First-principles data

| Compound | Space group | Method | Mean distance from the Ni site to its 9 nearest neighbours [Å] |
|---|---|---|---|
| monoclinic AuHf4Ni3 | Pm, no. 6 | r2SCAN | 2.707 |